First-principles data

crystal	space group	functional	remark	thermopower S (undoped, best-conducting direction, 900 K) [uV/K]	Seebeck coeff. (intrinsic, 2nd most conductive direction, 900 K) [uV/K]	Seebeck coefficient α without doping (third most conductive axis, T = 900 K) [uV/K]
YBiO4	P21/c	r²SCAN+SOC	The undoped crystal's own electrons and holes change the coefficient by 10 μV/K or more up to 10¹⁸ per cm³ at 900 K, and the second set's often at heavier doping and lower temperature too. Those values hang on the gap, and on giving electrons and holes the same relaxation time. r2SCAN usually makes a gap too narrow. HSE06 gives these bands a gap of 2.29 eV; The holes are so heavy that they may hop rather than move in bands, which the calculation assumes	-642	-734	-735